GW (G₀W₀@HSE06) run on Ag2SiS3 (Cmc21, orthorhombic) finished: optical transition energy (median) = 7.241 eV